When an O atom (neighbours Ga at 1.90 Å (which has 4 O), Ga at 1.93 Å (3 O), Zn at 2.12 Å (5 O), In at 2.48 Å (6 O); 2.84 Å from the defect) at an O vacancy (charge +1; the missing O was bonded to 1 In and 2 Ga; nearest metals Ga at 1.7 Å, In at 2.1 Å, Ga at 2.6 Å, Ga at 2.6 Å and Ga at 3.4 Å) in amorphous In-Ga-Zn oxide (In:Ga:Zn = 2:3:1) is calculated with HSE06 on r²SCAN geometries (remark: not checked against measurements; a learned potential made the glass; this form is never the stable one in HSE06), the A_iso(¹⁷O) is -77.0 MHz, the ¹⁷O hyperfine tensor eigenvalue closest to zero is -63.0 MHz, the principal ¹⁷O hyperfine coupling constant of intermediate magnitude is -63.0 MHz and the oxygen-17 principal hyperfine parameter A of largest magnitude is -106 MHz.
We ran HSE06 on r²SCAN geometries on an O atom (neighbours Zn at 1.89 Å (which has 4 O), Zn at 1.92 Å (4 O), Zn at 1.95 Å (4 O); 2.45 Å from the defect) at an O vacancy (charge +1; the missing O was bonded to 2 Ga and 2 Zn; nearest metals Ga at 1.7 Å, Zn at 2.4 Å, Zn at 2.7 Å, Ga at 2.9 Å and Zn at 3.3 Å) in non-crystalline Ga-Zn oxide of metal composition Ga:Zn = 1:2 (remark: not checked against measurements; a learned potential made the glass; it may ionize in a larger cell; this form is never the stable one in HSE06) and found that its A_iso(¹⁷O) is -43.2 MHz, its ¹⁷O hyperfine tensor eigenvalue closest to zero is -34.1 MHz, its principal ¹⁷O hyperfine coupling constant of intermediate magnitude is -34.4 MHz and its oxygen-17 principal hyperfine parameter A of largest magnitude is -61.2 MHz.
We ran r²SCAN on an O atom (neighbours Zn at 1.98 Å (which has 4 O), In at 2.04 Å (5 O), Zn at 2.10 Å (4 O), Zn at 2.11 Å (4 O); 2.33 Å from the defect) at interstitial H (charge 0; as H on metal; nearest metals Zn at 1.7 Å, Ga at 2.4 Å, Zn at 2.5 Å, Ga at 2.8 Å and In at 3.0 Å) in amorphous InGaZnO₄ quenched at 270 K/ps (remark: a learned potential made the glass; the structure isn't a minimum in HSE06; this form is never the stable one in HSE06) and found that its A_iso(¹⁷O) is -47.4 MHz, its ¹⁷O hyperfine tensor eigenvalue closest to zero is -24.6 MHz, its principal ¹⁷O hyperfine coupling constant of intermediate magnitude is -24.9 MHz and its oxygen-17 principal hyperfine parameter A of largest magnitude is -92.7 MHz.
When an O atom (neighbours Ga at 1.85 Å (which has 3 O), Ga at 1.88 Å (5 O), Zn at 2.11 Å (4 O), Zn at 2.14 Å (5 O); 3.43 Å from the defect) at an O vacancy (charge +1; the missing O was bonded to 1 In, 1 Ga and 1 Zn; nearest metals Ga at 1.9 Å, Zn at 2.1 Å, Zn at 2.6 Å, In at 3.0 Å and Ga at 3.7 Å) in a-InGaZnO (In:Ga:Zn = 2:1:2) is calculated with r²SCAN (remark: not checked against measurements; a learned potential made the glass; this form is never the stable one in HSE06), the A_iso(¹⁷O) is -31.2 MHz, the ¹⁷O hyperfine tensor eigenvalue closest to zero is -20.0 MHz, the principal ¹⁷O hyperfine coupling constant of intermediate magnitude is -20.1 MHz and the oxygen-17 principal hyperfine parameter A of largest magnitude is -53.7 MHz.
We ran LAK on r²SCAN geometries on an O atom (neighbours Ga at 1.84 Å (which has 4 O), Ga at 1.88 Å (3 O), Zn at 2.00 Å (4 O); 2.92 Å from the defect) at an O vacancy (charge +1; the missing O was bonded to 2 Ga and 2 Zn; nearest metals Zn at 1.6 Å, Ga at 1.8 Å, Ga at 2.3 Å, Zn at 2.4 Å and Ga at 3.4 Å) in a-InGaZnO (In:Ga:Zn = 1:3:2) (remark: not checked against measurements; a learned potential made the glass; this form is never the stable one in HSE06) and found that its A_iso(¹⁷O) is -58.8 MHz, its ¹⁷O hyperfine tensor eigenvalue closest to zero is -48.1 MHz, its principal ¹⁷O hyperfine coupling constant of intermediate magnitude is -48.2 MHz and its oxygen-17 principal hyperfine parameter A of largest magnitude is -80.2 MHz.
We ran HSE06 on r²SCAN geometries on an O atom (neighbours Zn at 1.93 Å (which has 4 O), Ga at 1.96 Å (4 O), Zn at 2.04 Å (4 O), Zn at 2.19 Å (5 O); 3.26 Å from the defect) at an O vacancy (charge +1; the missing O was bonded to 1 Ga and 2 Zn; nearest metals Zn at 1.5 Å, Ga at 2.0 Å, Zn at 2.8 Å, Ga at 3.0 Å and Zn at 3.1 Å) in non-crystalline Ga-Zn oxide of metal composition Ga:Zn = 2:1 (remark: not checked against measurements; a learned potential made the glass; this form is never the stable one in HSE06) and found that its A_iso(¹⁷O) is -33.3 MHz, its ¹⁷O hyperfine tensor eigenvalue closest to zero is -22.2 MHz, its principal ¹⁷O hyperfine coupling constant of intermediate magnitude is -22.4 MHz and its oxygen-17 principal hyperfine parameter A of largest magnitude is -55.3 MHz.
We ran r²SCAN on an O atom (neighbours Zn at 2.05 Å (which has 4 O), In at 2.12 Å (5 O), In at 2.12 Å (6 O), Zn at 2.16 Å (5 O); 2.39 Å from the defect) at an O vacancy holding two H (charge +1; as two H on metals; the missing O was bonded to 2 In and 2 Zn; nearest metals Zn at 1.9 Å, In at 2.1 Å, In at 2.3 Å, Zn at 3.0 Å and Zn at 3.4 Å) in non-crystalline In-Zn oxide of metal composition In:Zn = 1:2 (remark: a learned potential made the glass; this form is never the stable one in HSE06) and found that its A_iso(¹⁷O) is -29.0 MHz, its ¹⁷O hyperfine tensor eigenvalue closest to zero is -12.5 MHz, its principal ¹⁷O hyperfine coupling constant of intermediate magnitude is -12.6 MHz and its oxygen-17 principal hyperfine parameter A of largest magnitude is -61.8 MHz.
When an O atom (neighbours Ga at 1.84 Å (which has 4 O), Zn at 1.90 Å (3 O), Zn at 1.93 Å (4 O); 2.9 Å from the defect) at an O vacancy (charge +1; the missing O was bonded to 1 Ga and 2 Zn; nearest metals Ga at 1.6 Å, Zn at 1.9 Å, Zn at 1.9 Å, Zn at 3.4 Å and Zn at 3.5 Å) in amorphous Ga-Zn oxide (Ga:Zn = 1:1) is calculated with r²SCAN (remark: not checked against measurements; a learned potential made the glass; this form is never the stable one in HSE06), the A_iso(¹⁷O) is -49.4 MHz, the ¹⁷O hyperfine tensor eigenvalue closest to zero is -43.3 MHz, the principal ¹⁷O hyperfine coupling constant of intermediate magnitude is -43.6 MHz and the oxygen-17 principal hyperfine parameter A of largest magnitude is -61.3 MHz.